| compound | space group | case | functional | result |
|---|---|---|---|---|
| Ba2FeTaO6 | Fm-3m | (100) surface, ending in FeTaO4 over Ba2O2, from the bulk band edges | HSE06 | ionisation energy 7.39 eV |
| ordered Ga0.25Al1.75O3 | #148 | point defect N_O, site 18f at 0.0 0.16 0.25 | HSE06 | (3+/2+) level relative to the valence band maximum 0.98 eV; (3+/2+) level's depth below the conduction band minimum 6.47 eV; (2+/1+) level relative to the valence band maximum 1.18 eV; (2+/1+) level's depth below the conduction band minimum 6.27 eV; (1+/0) level relative to the valence band maximum 1.40 eV; (1+/0) level's depth below the conduction band minimum 6.05 eV |
| CuIn0.875Ga0.125Se2 | #122 | configurationally random alloy | r2SCAN | cell volume per atom 24.2 Å³ per atom |
| Nb2Cs5S4Cl9 | #71 | point defect V_Cl, site 8l at 0 0.25 0.13 | r2SCAN+rVV10 with HSE06 band edges | number of unpaired electrons per defect of charge +1 0.00; number of unpaired electrons per defect of charge 0 1; number of unpaired electrons per defect of charge -1 0.00 |